Calculated properties

Task: estimate the r2SCAN result for zinc interstitial at the As-core 90-degree Shockley partial in cubic GaAs (gallium arsenide) [F-43m] (Burgers vector 1/6⟨112⟩, line along ⟨110⟩, glide plane (111), core structure: glide set, with the double-period reconstruction, one defect per 16.0 Å of line).
Answer: distance from Zn to its nearest atom (at the core, charge -2) 2.38 Å, Löwdin charge of Zn (at the core, charge -2) 1.27 e, distance of its best site from the core's centre (charge -2) 4.6 Å and excess Voronoi volume of its best site in the clean core (charge -2) -1.6 %

Task: estimate the r2SCAN result for an Zn atom inserted into amorphous SiO2 (charge +1, mean over cells' lowest sites) (remark: this method missed its lab check; a learned potential made the glass).
Answer: distance from Zn to its nearest atom 2.12 Å

Task: estimate the r2SCAN result for Zn interstitial in hydrogenated amorphous silicon carbonitride (a-SiCN:H, 39 at.% H) (charge 0, mean over cells' lowest sites) (remark: this method missed its lab check; the glass is a bond-switching model).
Answer: distance from Zn to its nearest atom 1.67 Å